vdW-DF-cx run on La₂Pd₉Zr (P4/mmm, No. 123), neutral Vac_Pd (site 4 of 4), 24-atom cell, from the pure elements (remark: doubtful: it includes the strain energy of another functional's geometry) finished: formation energy = 2.15 eV
rMS-RPBEl run on TaCrP (P-62m) finished: volume = 13.1 Å³/atom
v2-sregTM run on Hf₄PdPt (P4/mmm, No. 123), Ti_Hf (next to 9 Hf, 1 Pd and 4 Pt), 12.5% Ti finished: average DOS within approximately ±0.4 eV of the Fermi level = 0.636 states/eV per atom
r²SCAN run on Ag₂SSrTe (Cmcm, No. 63) finished: E_form = -0.88 eV per atom
PBEsol run on Au₂Ba₅Bi (Fmmm, No. 69), La_Ba (14-fold site), 1 in 20 finished: a = 12.49 Å, cell length b = 12.48 Å, c-axis lattice parameter = 15.07 Å, average distance from the dopant site to its 14 nearest neighbors = 3.707 Å, relative change in mean atomic volume = -1.253 %
PBEsol run on SnPbTi2O6 (I4mm) (remark: doubtful) finished: average electron effective mass = 0.91 m₀
PET-OMat-S (machine-learned potential) run on CoNi₂Ru(112̄0) surface (R3̄m, No. 166), 3.8 Å film finished: surface energy = 2.42 J/m2
HSE06 run on GdLiO₂(001) surface (Pnma, No. 62), 7.9 Å film finished: conduction band minimum below the vacuum level = 2.07 eV
MS0 run on CmCl3 (P63/m) finished: volume = 25.1 Å³/atom
r²SCAN run on HfPt9Zn2 (P4/mmm) finished: average DOS within approximately ±0.4 eV of the Fermi level = 0.654 states/eV per atom
r²SCAN run on Pt (Fm-3m), Nb substituting for Pt, 12.5% Nb finished: a = 3.958 Å, average distance from the dopant site to its 12 nearest neighbors = 2.798 Å, relative change in mean atomic volume = 1.336 %
PBEsol run on Co₂Hf₂In, slab cut parallel to the (100) plane, about 7 Å thick (on the ordered crystal's own axes), with Ni for the outermost Co finished: average DOS within approximately ±0.2 eV of the Fermi level = 0.858 states/eV per atom